Simulation summary

Formula & Symmetry & Method & Remark & Result & expt. \\
\hline
SrSnF6 & Fm-3m & HSE06 & - & optical permittivity ε$_{opt}$ 1.75; index of refraction 1.32; optical birefringence 0.000; reflectance R (hν < E$_g$) 0.019; electronic part of the polarisability (α$_{el}$) 8.04 Å³ per formula unit & - \\
Pb$_2$TlCl$_5$ & P2$_1$/c, #14 & r2SCAN and r2SCAN+rVV10 & - & optical permittivity ε$_{opt}$ 4.61; ionic part of the relative permittivity 22.2; index of refraction 2.15; optical birefringence 0.034; reflectance R (hν < E$_g$) 0.133; electronic part of the polarisability (α$_{el}$) 28.3 Å³ per formula unit & - \\
GaGeAsSe & P3m1 & HSE06 & - & optical permittivity ε$_{opt}$ 8.78; index of refraction 2.96; optical birefringence 0.455; reflectance R (hν < E$_g$) 0.245; electronic part of the polarisability (α$_{el}$) 16.8 Å³ per formula unit & - \\
lanthanum gallate & Imma, #74 & r2SCAN & - & optical permittivity ε$_{opt}$ 4.65; ionic part of the relative permittivity 23.2; index of refraction 2.16; optical birefringence 0.052; reflectance R (hν < E$_g$) 0.134; electronic part of the polarisability (α$_{el}$) 7.72 Å³ per formula unit & - \\
Ba2ZrTiO6 & Fm-3m & HSE06 & - & optical permittivity ε$_{opt}$ 4.74; index of refraction 2.18; optical birefringence 0.000; reflectance R (hν < E$_g$) 0.137; electronic part of the polarisability (α$_{el}$) 18.2 Å³ per formula unit & - \\
Al$_4$Sr$_3$O$_9$ & P$\bar{1}$, #2 & r2SCAN & - & optical permittivity ε$_{opt}$ 2.81; ionic part of the relative permittivity 5.47; index of refraction 1.68; optical birefringence 0.007; reflectance R (hν < E$_g$) 0.064; electronic part of the polarisability (α$_{el}$) 20.7 Å³ per formula unit & - \\
strontium hexafluorophosphate & P$\bar{4}$m2, #115 & HSE06 & - & optical permittivity ε$_{opt}$ 1.80; index of refraction 1.34; optical birefringence 0.001; reflectance R (hν < E$_g$) 0.021; electronic part of the polarisability (α$_{el}$) 10.3 Å³ per formula unit & - \\
TlMgPO4·6H2O & Pmn21 & HSE06 & - & optical permittivity ε$_{opt}$ 2.49; index of refraction 1.58; optical birefringence 0.008; reflectance R (hν < E$_g$) 0.050; electronic part of the polarisability (α$_{el}$) 18.2 Å³ per formula unit & - \\
NbEuNaKO$_5$ & P4/nmm, #129 & HSE06 & - & optical permittivity ε$_{opt}$ 3.32; index of refraction 1.82; optical birefringence 0.064; reflectance R (hν < E$_g$) 0.085; electronic part of the polarisability (α$_{el}$) 13.8 Å³ per formula unit & - \\
LuBi2O4Cl & P4/mmm & HSE06 & - & optical permittivity ε$_{opt}$ 4.86; index of refraction 2.20; optical birefringence 0.132; reflectance R (hν < E$_g$) 0.141; electronic part of the polarisability (α$_{el}$) 17.6 Å³ per formula unit & - \\
Cd2TeS & P3m1 & r2SCAN and r2SCAN+rVV10 & - & optical permittivity ε$_{opt}$ 6.68; ionic part of the relative permittivity 3.50; index of refraction 2.58; optical birefringence 0.000; reflectance R (hν < E$_g$) 0.195; electronic part of the polarisability (α$_{el}$) 18.5 Å³ per formula unit & - \\
GaLa$_5$Se$_8$ & I$\bar{4}$, #82 & r2SCAN and r2SCAN+rVV10 & - & optical permittivity ε$_{opt}$ 9.03; ionic part of the relative permittivity 20.9; index of refraction 3.00; optical birefringence 0.051; reflectance R (hν < E$_g$) 0.251; electronic part of the polarisability (α$_{el}$) 64.7 Å³ per formula unit & - \\
Ni$_2$CaO$_4$ & P2/c, #13 & r2SCAN+U and HSE06 & - & optical permittivity ε$_{opt}$ 5.25; ionic part of the relative permittivity 4.72; index of refraction 2.29; optical birefringence 0.583; reflectance R (hν < E$_g$) 0.154; electronic part of the polarisability (α$_{el}$) 10.9 Å³ per formula unit & - \\
Ga$_2$ZnSe$_3$S & P1, #1 & r2SCAN & - & optical permittivity ε$_{opt}$ 6.43; ionic part of the relative permittivity 3.09; index of refraction 2.54; optical birefringence 0.038; reflectance R (hν < E$_g$) 0.189; electronic part of the polarisability (α$_{el}$) 25.2 Å³ per formula unit & - \\
β-lithium vanadyl arsenate & - & r2SCAN+U and HSE06 & - & optical permittivity ε$_{opt}$ 3.51; ionic part of the relative permittivity 6.43; index of refraction 1.87; optical birefringence 0.123; reflectance R (hν < E$_g$) 0.093; electronic part of the polarisability (α$_{el}$) 9.88 Å³ per formula unit & - \\
Na2ZnSi2O6 & Fdd2 & r2SCAN & - & optical permittivity ε$_{opt}$ 2.50; ionic part of the relative permittivity 3.36; index of refraction 1.58; optical birefringence 0.008; reflectance R (hν < E$_g$) 0.051; electronic part of the polarisability (α$_{el}$) 11.2 Å³ per formula unit & - \\
LaBiCu2O2S2 & P4mm & r2SCAN & - & optical permittivity ε$_{opt}$ 8.62; ionic part of the relative permittivity 28.4; index of refraction 2.94; optical birefringence 0.206; reflectance R (hν < E$_g$) 0.242; electronic part of the polarisability (α$_{el}$) 22.6 Å³ per formula unit & - \\
RhSF & P3m1, #156 & r2SCAN and r2SCAN+rVV10 & - & optical permittivity ε$_{opt}$ 8.77; ionic part of the relative permittivity 4.52; index of refraction 2.96; optical birefringence 1.320; reflectance R (hν < E$_g$) 0.245; electronic part of the polarisability (α$_{el}$) 7.71 Å³ per formula unit & - \\
FeBr3 & R-3 & r2SCAN+U+rVV10 and HSE06 & - & optical permittivity ε$_{opt}$ 5.05; ionic part of the relative permittivity 4.06; index of refraction 2.25; optical birefringence 0.340; reflectance R (hν < E$_g$) 0.147; electronic part of the polarisability (α$_{el}$) 15.1 Å³ per formula unit & - \\
Ba4Sb2O9 & P63/m & HSE06 & - & optical permittivity ε$_{opt}$ 3.36; index of refraction 1.83; optical birefringence 0.046; reflectance R (hν < E$_g$) 0.086; electronic part of the polarisability (α$_{el}$) 27.9 Å³ per formula unit & - \\
AuLi$_3$S$_2$ & Ibam, #72 & r2SCAN & - & optical permittivity ε$_{opt}$ 5.04; ionic part of the relative permittivity 4.10; index of refraction 2.25; optical birefringence 0.068; reflectance R (hν < E$_g$) 0.147; electronic part of the polarisability (α$_{el}$) 14.1 Å³ per formula unit & - \\
Sr2ZrTiO6 & I4/m & HSE06 & - & optical permittivity ε$_{opt}$ 4.48; index of refraction 2.12; optical birefringence 0.014; reflectance R (hν < E$_g$) 0.128; electronic part of the polarisability (α$_{el}$) 16.5 Å³ per formula unit & - \\
Cd2SnGeP4 & I-4 & r2SCAN & - & optical permittivity ε$_{opt}$ 10.8; ionic part of the relative permittivity 2.66; index of refraction 3.29; optical birefringence 0.035; reflectance R (hν < E$_g$) 0.285; electronic part of the polarisability (α$_{el}$) 35.1 Å³ per formula unit & - \\
CaAs & P$\bar{6}$2m, #189 & HSE06 & - & optical permittivity ε$_{opt}$ 8.33; index of refraction 2.89; optical birefringence 1.050; reflectance R (hν < E$_g$) 0.236; electronic part of the polarisability (α$_{el}$) 8.82 Å³ per formula unit & - \\
MgAlO$_5$P & P2$_1$/c, #14 & HSE06 & - & optical permittivity ε$_{opt}$ 2.35; index of refraction 1.53; optical birefringence 0.024; reflectance R (hν < E$_g$) 0.044; electronic part of the polarisability (α$_{el}$) 7.36 Å³ per formula unit & - \\
Au$_2$CuPS$_4$ & P1, #1 & r2SCAN & - & optical permittivity ε$_{opt}$ 8.22; ionic part of the relative permittivity 1.84; index of refraction 2.87; optical birefringence 0.241; reflectance R (hν < E$_g$) 0.233; electronic part of the polarisability (α$_{el}$) 27.6 Å³ per formula unit & - \\
langasite-type NbAl$_3$Ca$_3$Si$_2$O$_{14}$ & - & HSE06 & - & optical permittivity ε$_{opt}$ 3.05; index of refraction 1.75; optical birefringence 0.046; reflectance R (hν < E$_g$) 0.074; electronic part of the polarisability (α$_{el}$) 26.4 Å³ per formula unit & - \\
InCdSbSe & R3m, #160 & HSE06 & - & optical permittivity ε$_{opt}$ 9.42; index of refraction 3.07; optical birefringence 0.171; reflectance R (hν < E$_g$) 0.259; electronic part of the polarisability (α$_{el}$) 22.3 Å³ per formula unit & - \\
SrLa2Cu2O6 & I4/mmm & HSE06 & - & optical permittivity ε$_{opt}$ 4.80; index of refraction 2.19; optical birefringence 0.132; reflectance R (hν < E$_g$) 0.139; electronic part of the polarisability (α$_{el}$) 19.6 Å³ per formula unit & - \\
FeBi$_3$O$_6$ & Cmc2$_1$, #36 & r2SCAN+U and HSE06 & has imaginary modes & optical permittivity ε$_{opt}$ 5.64; index of refraction 2.37; optical birefringence 0.091; reflectance R (hν < E$_g$) 0.166; electronic part of the polarisability (α$_{el}$) 22.4 Å³ per formula unit; maximum polar LO phonon wavenumber 675 1/cm & - \\
Hg2SO4 & P2/c & HSE06 & - & optical permittivity ε$_{opt}$ 3.64; index of refraction 1.91; optical birefringence 0.340; reflectance R (hν < E$_g$) 0.097; electronic part of the polarisability (α$_{el}$) 12.8 Å³ per formula unit & refractive index = 1.796 (at 589 nm, least principal value) \\
Co$_3$FeP$_4$O$_{16}$ & Pm, #6 & r2SCAN+U and HSE06 & - & optical permittivity ε$_{opt}$ 4.03; ionic part of the relative permittivity 8.61; index of refraction 2.01; optical birefringence 0.287; reflectance R (hν < E$_g$) 0.112; electronic part of the polarisability (α$_{el}$) 32.4 Å³ per formula unit & - \\